compound	symmetry	system	functional	ΔEf [eV/atom]
monoclinic samarium bismuth oxide (SmBiO₄)	P2₁/c	-	DFT-r2SCAN	-2.13
trigonal nickel gallium aluminum sulfide (Ni₂GaAlS₅)	P3m1	-	r2SCAN+rVV10	-0.80
rhombohedral Zr₅Co₅Bi₃ intermetallic	R3m	-	DFT-r2SCAN	-0.17
monoclinic yttrium molybdenum nitride (YMo₄N₅)	C2/m	-	DFT-r2SCAN	-0.57
orthorhombic yttrium ruthenium oxide (Y₂RuO₅)	Pnma	-	DFT-r2SCAN	-2.74
monoclinic copper gallium tantalum selenide (Cu₂Ga₂TaSe₅)	Pm	-	r2SCAN+rVV10	-0.53
orthorhombic strontium lanthanum manganese oxide (SrLa₂MnO₆)	Pnma	-	r2SCAN+U	-3.11
orthorhombic yttrium carbide (Y₉C)	Cmcm	-	DFT-r2SCAN	-0.10
SrTa3O4	Pbcm	-	DFT-r2SCAN	-2.46
tetragonal sodium lanthanum ruthenium arsenide (NaLaRu₄As₄)	P4mm	-	DFT-r2SCAN	-0.53
Sr2MoOS3	Cmcm	-	DFT-r2SCAN	-1.92
monoclinic Cr₂GeO₅	C2/c	-	DFT-r2SCAN	-2.15
triclinic Ge₃Se₄	P-1	-	DFT-r2SCAN	-0.28
trigonal manganese gallium silicide (Mn₂GaSi)	P312	-	DFT-r2SCAN	-0.23
monoclinic ScGeNbO₆	C2/c	-	DFT-r2SCAN	-2.51
Pd2C	R-3m	-	DFT-r2SCAN	0.24
monoclinic zirconium oxide (Zr₅O₃)	C2	-	DFT-r2SCAN	-2.19
Nb3Fe3C	Fd-3m	-	DFT-r2SCAN	-0.26
triclinic strontium indium tungsten telluride (SrIn₂WTe₆)	P1	-	DFT-r2SCAN	-0.64
orthorhombic vanadium tin arsenide (VSnAs₂)	Pmmn	-	r2SCAN+rVV10	-0.33
monoclinic calcium titanium telluride (CaTi₂Te₅)	P2₁/m	-	DFT-r2SCAN	-0.99
monoclinic tantalum nitride (TaN₂)	C2/m	-	DFT-r2SCAN	-1.08
YWN3	Cmme	-	DFT-r2SCAN	-0.96
tetragonal lanthanum nickel arsenide (La₅Ni₂As)	P4/mmm	-	DFT-r2SCAN	-0.47
trigonal strontium zinc iodide (Sr₂ZnI₆)	P-31m	-	DFT-r2SCAN	-1.46
triclinic zirconium niobium molybdenum nitride (ZrNbMoN₅)	P-1	-	DFT-r2SCAN	-0.92
orthorhombic terbium iron silicide (Tb₃Fe₂Si₃)	Cmcm	-	DFT-r2SCAN	-0.64
monoclinic InRbGeCl₆	Pc	-	DFT-r2SCAN	-1.38
hexagonal scandium hafnium nitride (Sc₂HfN)	P6₃/mmc	-	DFT-r2SCAN	-1.06
monoclinic BNO₄	Cc	-	r2SCAN+rVV10	-1.16
monoclinic palladium hafnium oxide (Pd₂HfO₅)	P2/m	NM calculation	DFT-r2SCAN	-1.68
tetragonal magnesium scandium tantalum sulfide (MgSc₂TaS₆)	I-4m2	NM calculation	r2SCAN+rVV10	-1.75